First-principles data

Calculations on Al3 N1 P2 (#44) with HSE06@PBE yield a theoretical smallest direct gap of 1.074 eV.